DFT results

According to TASK, PtCu$_{3}$ (Pmm2) (under uniaxial strain of -3% in the [010] direction, other dimensions fixed) has an average DOS within approximately ±0.2 eV of the Fermi level of 0.286 states/eV per atom and an average Fermi velocity of 7.205 10⁵ m/s.